Simulation summary

TaV₅C₃ (R3)
functional: r2SCAN
density ρ: 7.684 g/cc
mean nearest-neighbour distance: 2.032 Å
cell length a: 5.059 Å
lattice parameter c: 13.80 Å
⟨d⟩ from the V site to its 3 NNs: 2.029 Å

ScTiAg₄Al₂ (P4/mmm)
functional: PBEsol
lowest zone-centre optic mode frequency (negative when imaginary): 42.26 cm⁻¹
phonon-limited basal-plane resistivity at room temperature: 20.65 μΩ·cm
300 K lattice-scattering resistivity along c: 21.70 μΩ·cm
dimensionless electron–phonon coupling λel-ph: 0.253
electron mean free path (EMFP) at room temperature: 8.980 nm